Simulation summary

Within HSE06 on r²SCAN+rVV10 geometries, monoclinic (P21/c) HfO2 with Gd on 6.25% of the cation sites and compensating vacancies on 1.56% of the O sites (clamped to the polar phase's (001) plane at -1% biaxial strain, in its own lowest orientation, one quasi-random Hf30Gd2O63 cell) (remark: not checked against measurements) is found to have a relative energy (polar Pca2_1 film = 0) of -38.2 meV per formula unit. ZrO2:Sn (6.25 cat%) in the monoclinic P21/c phase (clamped to the polar phase's (001) plane at 0% biaxial strain, in its own lowest orientation, one quasi-random Zr30Sn2O64 cell) was studied in HSE06 on r²SCAN+rVV10 geometries (remark: not checked against measurements), where its relative energy (polar Pca2_1 film = 0) equals -46.3 meV per formula unit.